Simulation summary

At the rev-vdW-DF2//r²SCAN+rVV10 level, the reaction HfCl4 → HfCl3* + Cl* at a full inhibitor layer of diethyl sulfide (bound by Et2S → C2H5S* + C2H5*; 2.7 per nm²), less one molecule per cell, on clean W(110) surface (1.48 nm² supercell) (remark: not checked against measurements) shows an energy of the transition state with respect to the separated reactants of -1.79 eV, an activation barrier from the adsorbed state of 0.34 eV, an inhibitor-induced shift in transition-state energy (inhibited minus uninhibited surface, each at its best site) of 0.83 eV and a ΔE, separated reactants → adsorbed products of -1.88 eV.